Computed values

RuCo2Ni3Al6 (I4mm)
functional: HISS
density of states within about 0.4 eV of the Fermi energy: 0.166 states/eV per atom
electron spin polarization in an energy window around EF: 5.60 %
maximum local spin moment: 1.522 μB

YPdZn4 (F-43m), Zr_Y center, 1 of 4 replaced
functional: OFR2
remark: doubtful: it includes the strain energy of another functional's geometry
substitution energy: 0.69 eV

Ca2SnSiO6 (C2/m)
functional: B3LYP
calculated bandgap: 4.80 eV

BaBF5 (Pmn21)
functional: DFT-HSE06
unit cell dimension a: 5.006 Å
unit-cell parameter b: 8.607 Å
length of lattice vector c: 4.529 Å

CuNiV2O7 (Cc)
functional: DFT-PBEsol
bulk modulus: 90 GPa

SrMgSn (Pnma), (001) surface, 13.1 Å film
functional: DFT-PBEsol
surface energy σ: 0.76 J/m2

Mg2FeTaO6 (R3), neutral Ta_Fe center, cell size N_atoms = 40
functional: DFT-r2SCAN
remark: not the ground state
mean outward relaxation of the nearest neighbours around the defect: -0.055 Å
greatest distance moved by any host atom: 0.202 Å

(1 0 0) CrPtNi3 surface (C2/m), film thickness 12.7 Å
functional: DFT-PBEsol
electron work function: 4.60 eV

Sr2PdCu3Sn4 (C222), La substituting for Sr, 1 in 6
functional: DFT-r2SCAN
unit cell dimension a: 6.444 Å
unit-cell parameter b: 6.466 Å
length of lattice vector c: 10.71 Å
⟨dNN⟩ (dopant site, 18-fold coordination): 3.546 Å
per-atom volume change ΔV/V0: -0.569 %

BaAg3Te3 (R-3)
functional: DFT-r2SCAN
density of states within about 0.4 eV of the Fermi energy: 0.594 states/eV per atom

IrPd3 (I4/mmm)
functional: SG4
density of states within about 0.4 eV of the Fermi energy: 1.481 states/eV per atom

HfNb2Si2, (100) film, about 10 Å thick (on the ordered crystal's own axes), with Ta for the outermost Nb
functional: DFT-PBEsol
electron work function: 4.41 eV